First-principles data

compound, space group, method, remark, net magnetization [μB per atom]
AsBa₄LaS₁₆Sr₁₂, #87, r2SCAN+rVV10, -, 0.00
Rb2V40Sb11Se4Br2, Imm2, r2SCAN+rVV10, the magnetic order is undecided, 0.02